- N₄Ta₃W (No. 187): r2SCAN near-Fermi-level density of states (DOS, window half-width ≈ 0.4 eV) 0.298 states/eV per atom, maximum zone-centre phonon frequency ω_max of the modelled cell 620.4 cm^-1
- Cu₂S₂SiTe (No. 44), at 12 GPa: PBEsol (remark: without LO-TO splitting) ω_max(Γ) 583 cm^-1
- AlAs₃BIn (No. 156): RPA@r²SCAN formation energy -0.09 eV atom⁻¹
- HfO₈TiZr₂ (No. 111), +1% biaxial strain parallel to (100): HSE06 calculated energy band gap 5.09 eV
- SrIrCuZn (R3m), -0.5% uniaxial strain along [1-100]: r2SCAN average volume per atom 21.2 Å³/atom
- AlAu₂InZn (No. 156): SevenNet-0 (machine-learned potential) (remark: without LO-TO splitting) ω_max(Γ) 243 cm^-1
- ordered Si₀.₅Ge₀.₅ (No. 166), +0.75% biaxial strain parallel to (0001): PBEsol elastic strain energy 1.431 meV atom⁻¹, mean in-plane stress σ_∥ (positive = tensile) 1.419 GPa
- CuGa3P2Te2 (P-4m2): PBEsol G_Hill 35.60 GPa, polycrystalline Young's modulus (Hill) 91.17 GPa, elastic stiffness constant C11 124.5 GPa, elastic stiffness constant C12 30.01 GPa, elastic stiffness constant C13 52.67 GPa
- AlBaSi₂Zn (No. 119): LDA near-Fermi-level density of states (DOS, window half-width ≈ 0.2 eV) 0.411 states/eV per atom
- Cl₂CuLi₄N (No. 71): BEEF-vdW formation energy -1.12 eV atom⁻¹
- F₆NO₂Ru (No. 65), at 6 GPa: CHGNet 0.3.0+D3(BJ) (machine-learned potential) average volume per atom 11.0 Å³/atom
- CrF₆Fe (No. 148): r2SCAN (remark: not the ground state) magnetic moment per atom 1.00 μB per atom